Simulation summary

D019 Al$_3$Y (space group #194), (0001) surface, Al3Y termination above Al3Y
functional: DFT (r2SCAN)
WF: 4.02 eV

alpha′-Ga$_2$S$_3$ (space group #9), (010) surface, Ga termination above GaS$_3$
functional: DFT (r2SCAN)
surface energy γ: 0.44 J/m2

CuLaOS (space group #129), F replacing O, under the most favorable growth conditions for the defect
functional: r²SCAN with HSE06 band edges
ΔE$_f$(q = +1) with the Fermi energy at the VBM: -0.75 eV
ΔE$_f$(q = 0) with the Fermi energy at the VBM: 2.13 eV

rutile SnO$_2$, Nb-vacancy pair ($\mathrm{Nb_{Sn}}$–$\mathrm{V_{Sn}}$)
functional: hybrid DFT (HSE06)
remark: the host may rearrange around Nb_Sn–v_Sn(0); Nb_Sn–v_Sn can rearrange into a lower defect
metastable ε(−1/0) − E$_v$: 2.17 eV
metastable E$_c$ − ε(−1/0): 0.67 eV